DFT results

| crystal | space group | system | functional | remark | substitutional energy [eV] |
|---|---|---|---|---|---|
| columbite-type SnO2 | - | Cu_Sn, 1/16 substitution | r²SCAN | - | 6.22 |
| D019 Fe3Ge | P63/mmc | Pd_Ge, 1/6 substitution | PBEsol | - | 0.80 |
| YSc5N6 | P4/mmm | Pb_Sc (site 2 of 3), 1/20 substitution | r²SCAN+rVV10 | - | 7.18 |
| Ag2ZnSnS4 | I-42m | Se_Ag, 1/10 substitution | r²SCAN+D3(BJ) | - | 2.34 |
| Mg6PtGa2 | P31m | In_Mg (13-fold site), 1/36 substitution | PBEsol | - | 0.14 |
| Pb7SSe2Te4 | P1 | Bi_Te (site 4 of 4), 1/8 substitution | r²SCAN | doubtful: it includes the strain energy of another functional's geometry | 1.75 |
| Ag2HgSiSSe3 | Cm | As_S, 1/4 substitution | r²SCAN+D3(BJ) | - | 1.64 |
| Co2NiCuAl4 | Pmm2 | Ru_Co (site 1 of 2), 1/8 substitution | r²SCAN | - | -0.61 |
| beta1-Cu3Al | Fm-3m | Mg_Al, 1/8 substitution | HSE06 | doubtful | 0.46 |
| MgHf2Ga9 | P4/mmm | Ti_Hf, 1/8 substitution | PBEsol | - | 0.20 |
| CaNi2Ga | C2/m | Ti_Ca (20-fold site), 1/9 substitution | SevenNet-l3i5 (machine-learned potential) | - | 0.80 |
| orthorhombic LaTiO3 | - | Ag_Ti, 1/8 substitution | r²SCAN | - | 4.36 |
| Pd3CuSe6 | R3 | S_Se (site 1 of 2), 1/24 substitution | HSE06 | - | 0.17 |
| Ba2Sn3S8 | C2/m | Se substituting for S (site 2 of 3), 1 in 16 | PBEsol+D3 | doubtful: it includes the strain energy of another functional's geometry | 0.26 |
| thortveitite-type In2Ge2O7 | - | Ru_In, 1/6 substitution | LDA | doubtful: it includes the strain energy of another functional's geometry | 3.11 |
| Ca2TiPt3Si4 | C222 | Pd_Pt (4-fold site), 1/9 substitution | r²SCAN | - | 0.75 |